Simulation summary

At the r2SCAN with semicore states level, a Zn atom (bonded to 4 O at 1.89 to 2.10 Å) in low-density non-crystalline InGaZnO4 (mass density 5.53 g/cm³) (defect-free, quenched sample 8) (remark: such values missed their lab check; a learned potential made the glass) shows a ⁶⁷Zn quadrupolar coupling constant C_Q of 20.4 MHz.